Simulation summary

r2SCAN meta-GGA run on Ti2MnIr2NiAl2 [P-4m2, no. 115] finished: C33 = 305.2 GPa, C44 = 131.4 GPa, Poisson's ratio from the Hill-averaged bulk and shear moduli = 0.298, polycrystalline longitudinal sound velocity = 5.956 km s⁻¹, speed of sound (shear waves, polycrystal) = 3.197 km s⁻¹, Debye temperature ΘD from the average sound velocity = 447.8 K
r2SCAN meta-GGA run on NbMoInC [P-3m1, no. 164] finished: C33 = 294.2 GPa, C44 = 106.5 GPa, Poisson's ratio from the Hill-averaged bulk and shear moduli = 0.268, polycrystalline longitudinal sound velocity = 5.874 km s⁻¹, speed of sound (shear waves, polycrystal) = 3.307 km s⁻¹, Debye temperature ΘD from the average sound velocity = 442.1 K
DFT (PBEsol) run on Sc4Ag2AuAl [R-3m, no. 166] finished: C33 = 174.6 GPa, C44 = 32.68 GPa, Poisson's ratio from the Hill-averaged bulk and shear moduli = 0.334, polycrystalline longitudinal sound velocity = 4.615 km s⁻¹, speed of sound (shear waves, polycrystal) = 2.304 km s⁻¹, Debye temperature ΘD from the average sound velocity = 287.4 K
DFT (PBEsol) run on Ru4Si3Ge [R3, no. 146] finished: C33 = 399.5 GPa, C44 = 96.08 GPa, Poisson's ratio from the Hill-averaged bulk and shear moduli = 0.296, polycrystalline longitudinal sound velocity = 6.399 km s⁻¹, speed of sound (shear waves, polycrystal) = 3.447 km s⁻¹, Debye temperature ΘD from the average sound velocity = 484.8 K
DFT (PBEsol) run on Mg2Zr2Sc [I4/mmm, no. 139] finished: C33 = 87.52 GPa, C44 = 54.69 GPa, Poisson's ratio from the Hill-averaged bulk and shear moduli = 0.271, polycrystalline longitudinal sound velocity = 5.169 km s⁻¹, speed of sound (shear waves, polycrystal) = 2.896 km s⁻¹, Debye temperature ΘD from the average sound velocity = 342.1 K
DFT (PBEsol) run on RhPd3Cu4 [I4/mmm, no. 139] finished: C33 = 198.6 GPa, C44 = 106.5 GPa, Poisson's ratio from the Hill-averaged bulk and shear moduli = 0.412, polycrystalline longitudinal sound velocity = 4.708 km s⁻¹, speed of sound (shear waves, polycrystal) = 1.823 km s⁻¹, Debye temperature ΘD from the average sound velocity = 262.5 K
DFT (PBEsol) run on Nb2RuAg3 [P63/mmc] finished: C33 = 242.5 GPa, C44 = 40.58 GPa, Poisson's ratio from the Hill-averaged bulk and shear moduli = 0.374, polycrystalline longitudinal sound velocity = 4.840 km s⁻¹, speed of sound (shear waves, polycrystal) = 2.168 km s⁻¹, Debye temperature ΘD from the average sound velocity = 284.5 K
N12 run on ZnSc2GeN4 [I-42m, no. 121], on the lattice of ZnGa2GeN4 finished: C33 = 294.7 GPa, C44 = 37.36 GPa, Poisson's ratio from the Hill-averaged bulk and shear moduli = 0.434
HSE06 hybrid DFT run on Ba5As2OTe [P4/mmm], on the lattice of Ba5Sb2OTe finished: C33 = 44.47 GPa, C44 = 17.32 GPa, Poisson's ratio from the Hill-averaged bulk and shear moduli = 0.218, polycrystalline longitudinal sound velocity = 3.329 km s⁻¹, speed of sound (shear waves, polycrystal) = 1.999 km s⁻¹, Debye temperature ΘD from the average sound velocity = 195.0 K
r2SCAN meta-GGA run on Nb4TaC5 [I4/m] finished: C33 = 659.9 GPa, C44 = 179.7 GPa, Poisson's ratio from the Hill-averaged bulk and shear moduli = 0.228, polycrystalline longitudinal sound velocity = 8.124 km s⁻¹, speed of sound (shear waves, polycrystal) = 4.821 km s⁻¹, Debye temperature ΘD from the average sound velocity = 709.9 K
r2SCAN meta-GGA run on Ba2SrTlO [P4/mmm, no. 123] finished: C33 = 65.87 GPa, C44 = 25.32 GPa, Poisson's ratio from the Hill-averaged bulk and shear moduli = 0.254, polycrystalline longitudinal sound velocity = 3.230 km s⁻¹, speed of sound (shear waves, polycrystal) = 1.854 km s⁻¹, Debye temperature ΘD from the average sound velocity = 194.1 K
rVV10 run on V5MnFe4 [P4/mmm, no. 123] finished: C33 = 295.0 GPa, C44 = 80.95 GPa, largest on-site spin moment = 1.058 Bohr magnetons, MCA energy (positive for easy-axis anisotropy) = 0.001 meV per atom, magnetocrystalline anisotropy constant K (K > 0 for an easy axis) = 0.015 MJ/m³, orbital moment of the most magnetic element = 0.018 Bohr magnetons